Ru monomer on Cu(111) with a quarter of the first-layer atoms replaced by Pt
functional: transition-state theory on RPBE with r2SCAN+rVV10's prefactor
remark: not checked against measurements; the added element's arrangement is assumed
single-path hopping rate in the most favorable direction at 25 °C: 2.4e+08 s⁻¹
single-path hopping rate in the most favorable direction at 100 °C: 1.5e+09 s⁻¹
single-path hopping rate in the most favorable direction at 250 °C: 1.2e+10 s⁻¹
single-path hopping rate in the most favorable direction at 400 °C: 3.7e+10 s⁻¹